Computed values

CaF2 (space group Fm-3m), Ru substituting for Ca, 1 in 8 by DFT-HSE06 (remark: doubtful: the cell's symmetry or starting geometry may have kept it from a lower structure) -> substitution energy 8.3 eV